{"compound": "AlI₃ on Al/Rh-terminated RhAl(110) with 3.0 preadsorbed CH₂CHCH₂ per nm²", "system": "1.01 nm² cell", "method": "optB88-vdW//rev-vdW-DF2", "remark": "the same calculation in rev-vdW-DF2 missed its lab check on clean surfaces; an adsorbed state may be short-lived; it may split as it lands", "ΔΔE_ads vs. clean surface (positive = weaker binding) [eV]": 0.64}